| Crystal | Space group | System | Functional | Remark | Result |
|---|---|---|---|---|---|
| Hf2NbO8Zr | Pmm2, No. 25 | (001) plane strained biaxially by -1% | GGA-PBEsol | - | elastic strain energy 4.383 meV per atom; average in-plane stress (tensile positive) -6.257 GPa |
| ε-In2S3 | - | (0001) plane strained biaxially by +0.8% | GGA-PBE | - | elastic strain energy 1.185 meV per atom; average in-plane stress (tensile positive) 1.071 GPa |
| LaFe2AsN | Cmcm | +2% biaxial strain in the (100) plane | GGA-PBEsol | doubtful | elastic strain energy 9.823 meV per atom |
| CMo2N2Nb | Pm, No. 6 | (001) plane strained biaxially by -2.4% | PET-MAD-S 1.6 (machine-learned potential) | - | elastic strain energy 19.17 meV per atom; average in-plane stress (tensile positive) -11.48 GPa |
| Hf2TiS3Se3 | Cm | +0.75% biaxial strain in the (001) plane | PET-MAD-S 1.6+D3(BJ) (machine-learned potential) | - | elastic strain energy 1.082 meV per atom; average in-plane stress (tensile positive) 1.058 GPa |
| CrSb2 | Pnn2, No. 34 | -2.4% strain applied along the [010] axis | CHGNet 0.3.0 (machine-learned potential) | - | elastic strain energy 1.003 meV per atom; applied uniaxial stress (σ > 0 for tension) -0.637 GPa |
| MgS2Zn | Cm, No. 8 | (001) plane strained biaxially by -1.2% | GGA-PBE | - | elastic strain energy 2.380 meV per atom; average in-plane stress (tensile positive) -1.409 GPa |
| MoSe4W | P-3m1, No. 164 | (0001) plane strained biaxially by -1.5% | rev-vdW-DF2 | - | elastic strain energy 6.730 meV per atom; average in-plane stress (tensile positive) -3.475 GPa |